Crystal & System & Theory & Closest approach of the molecule's O to any surface Mo atom [Å] & min. d(Mo···Mo) between adsorbate and surface [Å] & Height of the precursor Mo atom above the topmost heavy atom of the undisturbed layer [Å] & q$_{Bader}$ of the adsorbed molecule [e] \\
\hline
pristine Mo(110) & MoO2Cl2 adsorbed on a full inhibitor layer of 3-hexyne (bound by hexyne → C6H9* + ½ H2; 3.3 per nm²), less one molecule per cell,, 1.54 nm² cell & r2SCAN+rVV10 & 2.07 & 2.68 & -1.8 & -2.28 \\